Simulation summary

1. ordered GeSe0.75Te0.25 in P2_1/m, freestanding sheet, 2 monolayers: r²SCAN+rVV10 conduction band minimum below the vacuum level 3.57 eV
2. GaHgSbTe in R3m, (11-20) facet, 6.6 Å slab: r²SCAN conduction band minimum below the vacuum level 4.55 eV
3. BaSrW2O8 in I-4m2, (100) surface, 7.8 Å film: r²SCAN conduction band minimum below the vacuum level 2.39 eV
4. ZrSnS4 in C2/m, sheet, 1 layer: TASK conduction band minimum below the vacuum level 5.00 eV
5. InGa3TeSe3 in Cm, sheet, 2 layers: rVV10 (remark: doubtful) conduction band minimum below the vacuum level 4.93 eV
6. GeBiGaTe4 in C2/m, sheet, 2 layers: vdW-DF2 conduction band minimum below the vacuum level 5.29 eV
7. CdAs2 in P4_12_12, (001) facet, 15.5 Å slab: HSE06 conduction band minimum below the vacuum level 3.14 eV
8. ZnLiKTe2 in I-4m2, (100) facet, 13.0 Å slab: r²SCAN conduction band minimum below the vacuum level 2.73 eV
9. GaIrBaO6 in P312, (11-20) facet, 10.4 Å slab: HSE06 conduction band minimum below the vacuum level 5.81 eV
10. MgSi2O5 in Cmcm, (001) surface, 19.2 Å film: PBEsol conduction band minimum below the vacuum level 4.02 eV
11. PdAg2F4, (010)-oriented film, with a thickness of about 9 Å, orientation given in the ordered crystal's own axes: HSEsol conduction band minimum below the vacuum level 4.20 eV
12. BSi2As in I-42d, (110) surface, 3.6 Å film: LAK conduction band minimum below the vacuum level 4.46 eV
13. NbCuO3 in P-1, (010) facet, 18.0 Å slab: BEEF-vdW conduction band minimum below the vacuum level 4.41 eV
14. Na2KSb, (110)-oriented film, thickness: approx. 8 Å: HISS+SOC conduction band minimum below the vacuum level 2.73 eV
15. SnCu2SSe2 in Cmc2_1, (110) facet, 11.8 Å slab: HSE06 conduction band minimum below the vacuum level 4.73 eV
16. La2OSe2 in Cmc21, (100) surface, 6.2 Å film: r²SCAN conduction band minimum below the vacuum level 2.33 eV